First-principles data

Hf3IrAu2Al3 [P-62m]
functional: PET-OMAD-S (machine-learned potential)
volume: 17.5 Å³ per atom

intermetallic Ru3Ir2NiAl2 [#123]
functional: r²SCAN
volume: 13.2 Å³ per atom